formula; symmetry; system; functional; remark; activation energy for net-transport (non-tracer) diffusion of Mo along the c axis at 300 °C [eV]; log₁₀ of the c-axis Mo diffusivity for net mass transport (not the tracer diffusivity) in cm²/s at 100 °C; log₁₀ of the c-axis Mo diffusivity for net mass transport (not the tracer diffusivity) in cm²/s at 300 °C; log₁₀ of the c-axis Mo diffusivity for net mass transport (not the tracer diffusivity) in cm²/s at 400 °C
tetragonal molybdenum disilicide (MoSi2); #139; at stoichiometry; RPBE + transition-state theory with r2SCAN vibrations; "the same calculation in r2SCAN missed its lab check on diffusion in compounds; a lower path may exist; may not be converged with the cell's size"; 8.09; -106.6; -68.5; -58.0